r2SCAN meta-GGA gives platinum (at 15 GPa) a lattice parameter a of 3.881 Å, a theoretical density of 22.17 g/cc, an average nearest-neighbour interatomic distance of 2.744 Å, a minimum distance from Pt to its nearest neighbors of 2.744 Å, a maximum first-shell Pt–neighbour separation r_max of 2.744 Å and a volumetric change of -4.706 %. In experiments on Pt (fcc, Fm-3m) at ambient pressure, a = 3.931 Å (298 K). In experiments on Pt (native platinum, Fm-3m) at ambient pressure, the density is 21.45 g/cm³.